Computed values

Formula; Symmetry; System; Functional; Remark; Result; observed
Sn4SiC3; Pmm2, no. 25; under an applied pressure of 1.5 GPa; r2SCAN+rVV10; -; density of states within about 0.2 eV of the Fermi level 0.322 states/eV per atom; -
RhCd2; P4/mmm, no. 123; -; DFT-r2SCAN; -; "density of states within about 0.2 eV of the Fermi level 0.329 states/eV per atom; mean Fermi velocity 7.973 10⁵ m/s"; -
beta′-AgZn; Pm-3m; +1% uniaxial strain along [111]; DFT (LDA); -; "density of states within about 0.2 eV of the Fermi level 0.238 states/eV per atom; mean Fermi velocity 14.74 10⁵ m/s; energy relative to the unstrained cell 0.742 meV/atom; uniaxial stress, positive in tension 1.743 GPa"; -
BaSb2; P2_1/m, no. 11; biaxially strained by -1.5% in the (001) plane; DFT (LDA); -; "density of states within about 0.2 eV of the Fermi level 0.217 states/eV per atom; energy relative to the unstrained cell 3.071 meV/atom; mean in-plane stress, positive in tension -0.925 GPa"; -
Sr2TiRuO6; I4/m, no. 87; biaxially strained by +2.4% in the (001) plane; DFT-PBEsol; -; "density of states within about 0.2 eV of the Fermi level 0.329 states/eV per atom; spin polarisation near the Fermi level -44.25 %; largest spin moment on one atom 1.202 μB"; -
Ca2MoFeSi2; P-4m2; at 3 GPa; DFT-PBE; -; "density of states within about 0.2 eV of the Fermi level 0.614 states/eV per atom; spin polarisation near the Fermi level 34.61 %; largest spin moment on one atom 2.284 μB"; -
CsGaOSe; Pmm2, no. 25; -; DFT-PBEsol; -; "density of states within about 0.2 eV of the Fermi level 0.214 states/eV per atom; mean Fermi velocity 3.423 10⁵ m/s"; -
MnCu; R-3m; -; DFT-PBEsol; doubtful; "density of states within about 0.2 eV of the Fermi level 1.175 states/eV per atom; mean Fermi velocity 3.337 10⁵ m/s"; -
Ru3Co2Cu; Pm; -3% uniaxial strain along [010]; DFT-PBE; -; "density of states within about 0.2 eV of the Fermi level 1.277 states/eV per atom; spin polarisation near the Fermi level -21.32 %; largest spin moment on one atom 1.361 μB; energy relative to the unstrained cell 10.79 meV/atom; uniaxial stress, positive in tension -9.670 GPa"; -
Os2CdZn4Ga; R-3m, no. 166; under an applied pressure of 4 GPa; DFT-PBEsol; -; density of states within about 0.2 eV of the Fermi level 0.382 states/eV per atom; -
W2IrPt; Pmm2, no. 25; +3% uniaxial deformation along [010], cell otherwise fixed; DFT-PBEsol; -; "density of states within about 0.2 eV of the Fermi level 0.510 states/eV per atom; mean Fermi velocity 5.241 10⁵ m/s; energy relative to the unstrained cell 26.18 meV/atom; uniaxial stress, positive in tension 18.22 GPa"; -
Mo2Co2Ni; I4/mmm, no. 139; biaxially strained by +2.25% in the (110) plane; DFT-PBEsol; -; "density of states within about 0.2 eV of the Fermi level 1.153 states/eV per atom; spin polarisation near the Fermi level -54.35 %; largest spin moment on one atom 1.136 μB; energy relative to the unstrained cell 5.810 meV/atom; mean in-plane stress, positive in tension 3.014 GPa"; -
TiTa3NbC5; R3m, no. 160; -3% uniaxial deformation along [0001], cell otherwise fixed; DFT-PBEsol; -; "density of states within about 0.2 eV of the Fermi level 0.279 states/eV per atom; energy relative to the unstrained cell 17.95 meV/atom; uniaxial stress, positive in tension -17.99 GPa"; -
rammelsbergite (NiAs2); Pnnm; -; AM05; -; density of states within about 0.2 eV of the Fermi level 0.391 states/eV per atom; -
Cu3Ni2; P4/mmm, no. 123; -; DFT-PBE; doubtful; density of states within about 0.2 eV of the Fermi level 0.925 states/eV per atom; -
Ba2Sn3; Immm, no. 71; biaxially strained by +0.8% in the (010) plane; DFT-PBEsol; -; "density of states within about 0.2 eV of the Fermi level 0.564 states/eV per atom; energy relative to the unstrained cell 0.794 meV/atom; mean in-plane stress, positive in tension 0.505 GPa"; -
Al2AsSb; Pmm2, no. 25; -; DFT (LDA); -; "density of states within about 0.2 eV of the Fermi level 0.325 states/eV per atom; mean Fermi velocity 10.46 10⁵ m/s"; -
Na4ReN2S; P4/mmm, no. 123; -; DFT-PBEsol; -; density of states within about 0.2 eV of the Fermi level 0.181 states/eV per atom; -
V2Se5; I4/mmm, no. 139; -; DFT-PBEsol; -; density of states within about 0.2 eV of the Fermi level 0.771 states/eV per atom; -
Rh; Fm-3m; -; SCAN; -; "density of states within about 0.2 eV of the Fermi level 1.210 states/eV per atom; mean Fermi velocity 6.454 10⁵ m/s"; -
Pt4GeSi3; Pm, no. 6; uniaxial strain ∥ [010]: -0.8%; DFT-PBEsol; -; density of states within about 0.2 eV of the Fermi level 0.246 states/eV per atom; -
Al2Rh; P4/mmm, no. 123; sheared by +2.25% between the [100] and [001] axes; RPBE; -; "density of states within about 0.2 eV of the Fermi level 0.432 states/eV per atom; mean Fermi velocity 7.076 10⁵ m/s; energy relative to the unstrained cell 1.358 meV/atom; shear stress 1.173 GPa"; -
TiWN2; P-3m1, no. 164; under an applied pressure of 15 GPa; revPBE; -; density of states within about 0.2 eV of the Fermi level 0.200 states/eV per atom; -
AlW3Mo4; P2, no. 3; -; DFT-PBEsol; -; density of states within about 0.2 eV of the Fermi level 0.554 states/eV per atom; -
Ba2FeTaO6; P4/mmm, no. 123; biaxially strained by -3% in the (001) plane; DFT-PBE; not the ground state; "density of states within about 0.2 eV of the Fermi level 0.212 states/eV per atom; spin polarisation near the Fermi level -51.08 %; largest spin moment on one atom 3.237 μB; energy relative to the unstrained cell 24.12 meV/atom; mean in-plane stress, positive in tension -9.396 GPa"; -
LuCuSn; P6_3mc, no. 186; biaxially strained by -1.6% in the (10-10) plane; DFT-PBE; -; density of states within about 0.2 eV of the Fermi level 0.155 states/eV per atom; -
Fe2PtNi; P4/mmm; -; DFT-PBEsol; -; "density of states within about 0.2 eV of the Fermi level 0.671 states/eV per atom; mean Fermi velocity 4.097 10⁵ m/s; spin polarisation near the Fermi level -27.35 %; largest spin moment on one atom 2.703 μB"; -
MoC; F-43m; -; DFT-PBEsol; -; "density of states within about 0.2 eV of the Fermi level 0.586 states/eV per atom; mean Fermi velocity 3.986 10⁵ m/s"; -
VRuSi; F-43m, no. 216; -; DFT-PBEsol; -; "density of states within about 0.2 eV of the Fermi level 1.484 states/eV per atom; mean Fermi velocity 2.314 10⁵ m/s; shear modulus (Hill average) 38.60 GPa; Young's modulus (Hill average) 108.8 GPa; elastic constant C11 237.7 GPa; elastic constant C12 179.8 GPa"; -
Ta2CN; P3m1, no. 156; ε_biax = -3% in the (0001) plane, all other strains zero; r2SCAN+D3(BJ)-ATM; -; "density of states within about 0.2 eV of the Fermi level 0.499 states/eV per atom; mean Fermi velocity 4.026 10⁵ m/s; energy relative to the unstrained cell 39.03 meV/atom; mean in-plane stress, positive in tension -16.35 GPa"; -
SrAlGe; P-6m2, no. 187; -; AM05; -; "density of states within about 0.2 eV of the Fermi level 0.407 states/eV per atom; mean Fermi velocity 6.022 10⁵ m/s"; -
Pt; -; -; DFT-PBE; -; "density of states within about 0.2 eV of the Fermi level 1.886 states/eV per atom; mean Fermi velocity 4.045 10⁵ m/s; shear modulus (Hill average) 54.99 GPa; Young's modulus (Hill average) 153.7 GPa; elastic constant C11 308.7 GPa; elastic constant C12 221.2 GPa"; shear modulus = 61 GPa (fcc, commercial purity), Young's modulus = 173 GPa (fcc), C11 = 346.7 GPa (cubic, single crystal), C12 = 251 GPa (cubic, single crystal, 298 K)